Calculated properties

BaSeF$_6$ (space group R$\bar{3}$m) by r2SCAN -> elastic constant (C11) 92.1 GPa, elastic constant (C12) 41.0 GPa, elastic constant (C13) 29.3 GPa, elastic constant (C33) 117 GPa, elastic constant (C44) 17.3 GPa, elastic constant (C14) -3.0 GPa